Computed values

formula, symmetry, system, theory, remark, result
bixbyite In2O3, Ia-3, "Be on the In site, charge +1, spin 1, on the In site with 6 O at a mean 2.19 Å, about C1 symmetry, nucleus: In with 6 O at 2.14 to 2.32 Å, 2.24 Å from the atom with the most spin", PBEsol on HSE06 geometries, "a lower, rearranged state exists; the sign means little, as η is near 1", e²Qq/h of ¹¹⁵In 174 MHz
cassiterite (SnO2), -, "Ga on the Sn site paired with In on the Sn site, charge -1, spin 1/2, about Cs symmetry, nucleus: In with 6 O at 2.11 to 2.28 Å, part of the defect, 2.28 Å from the atom with the most spin", DD-PBE0 on HSE06 geometries, -, e²Qq/h of ¹¹⁵In 157 MHz; spin density integrated over the atom's Voronoi cell -0.004 electrons
InGaZnO4, P2/m, "Re on the Ga site, Ga and Zn ordered in rows, charge +1, spin 3/2, about C1 symmetry, nucleus: In with 6 O at 2.14 to 2.24 Å, 3.64 Å from the atom with the most spin", PBEsol on HSE06 geometries, -, e²Qq/h of ¹¹⁵In 149 MHz; spin density integrated over the atom's Voronoi cell 0.008 electrons
wurtzite ZnO, P63mc, "In on Zn's site next to N on O's site, charge +1, spin 1/2, about C1 symmetry, nucleus: In with 3 O at 2.05 to 2.07 Å and 1 N at 2.07 Å, part of the defect, 2.07 Å from the atom with the most spin", r²SCAN on HSE06 geometries, -, e²Qq/h of ¹¹⁵In -163 MHz; spin density integrated over the atom's Voronoi cell -0.004 electrons